| Compound | Case | Theory | Remark | Binding energy E$_b$ of the iridium 4f7/2 level with respect to the Fermi energy after calibration to one experimental line [eV] | ΔBE(Ir 4f7/2) vs. the substrate peak [eV] |
|---|---|---|---|---|---|
| clean (111) surface of iridium | surface Ir atom (bonded to 9 Ir, and to 2 C of the adsorbate; 0.1 Å above the adsorbate-free surface's top heavy atom; one of 2 alike) beside intact adsorbed pyridine, coverage 0.98 × 10¹⁴ cm⁻² | RPBE ΔSCF on r²SCAN+rVV10 geometries | its lab check passed, but had no case like this | 60.62 | -0.19 |